MgCd2HgTe4 (R3m), (11-20) surface, 4.6 Å film / WC / EA: 3.26 eV
SnGeSiO6 (11-20) surface (P312), 7.2 Å slab / HSE06 (remark: doubtful: the cells may differ in a second way, such as a distortion that only some of them made, so their differences needn't come from the stated change) / mean nearest-neighbor separation: 1.753 Å / min. internuclear distance: 1.611 Å
LiAgC2 (11-20) surface (P-6m2), 5.6 Å slab / GGA-PBEsol / surface energy γ: 0.29 J m⁻²
Ti2Nb4Co7 (R3m) / r²SCAN / a-axis lattice constant: 4.840 Å / cell length c: 26.15 Å
LaIr (10-10) surface (P63/mmc), 7.7 Å slab / r2SCAN+SOC / surface energy γ: 0.97 J m⁻²
MgBeZnTe3 (P3m1), neutral Be-on-Zn antisite defect (Be_Zn), 24-atom cell, chemical potentials of the pure elements / PBEsol+D4+SOC / defect formation energy: 0.11 eV
theta-aluminum(III) oxide (C2/m) / HSE06 / calculated maximum gap around the Fermi energy: 6.595 eV / calculated E_LUMO − E_HOMO: 6.595 eV; vs measured: band gap 7.4 eV (θ)
Li4MoO5 (P-1), H dopant on an O site (H_O) (site 2 of 5), 1-in-20 replacement / BEEF-vdW / M_tot per cell: 0.999 μB